Within r2SCAN+rVV10, the reaction O-H* + Mo(cht)(CO)3 → O-Mo(CO)3(cht·H)* (Mo(cht)(CO)3 = tricarbonyl(cycloheptatriene)molybdenum) on a-SiO2 with a surface OH coverage of 4.1 per nm² (1.45 nm² supercell) (remark: one patch of a glass that a learned potential made; the slab has a lower form) is found to have a product-state length of the newly formed H–C bond of 1.09 Å and a product-state length of the newly formed Mo–O bond of 2.16 Å. The reaction O-H* + Ru(cymene)(chd) → O-Ru(chd)(cymene·H)* (Ru(cymene)(chd) = (1,3-cyclohexadiene)(p-cymene)ruthenium) on amorphous TiO2 with 4.1 OH per nm² (1.46 nm² cell) was studied in r2SCAN+rVV10 (remark: one patch of a glass that a learned potential made), where its product-state length of the newly formed H–C bond equals 1.09 Å and its product-state length of the newly formed Ru–O bond equals 2.09 Å. Within r2SCAN+rVV10, the reaction NH2* → NH* + H* (decomposition of an adsorbed fragment; the group's H moves to a surface C atom that is bonded to its site) at two bonded surface atoms (Si-NH2 and bare C) on 4H-polytype SiC(11-20) otherwise covered by H (1.07 nm² surface cell) is found to have a bond distance of the new H-C bond in the product state of 1.10 Å. Within r2SCAN+rVV10, the reaction N-H* + Ru(cymene)(chd) → N-Ru(cymene)(chd·H)* (Ru(cymene)(chd) = (1,3-cyclohexadiene)(p-cymene)ruthenium) on amorphous Si3N4 with 4.3 NH2 and 4.3 NH per 100 Å² of surface (1.16 nm² supercell) (remark: its edge-sharing tetrahedra may be unusually reactive; one patch of a glass that a learned potential made; the slab has a lower form) is found to have a product-state length of the newly formed H–C bond of 1.16 Å and a product-state length of the newly formed Ru–N bond of 1.96 Å.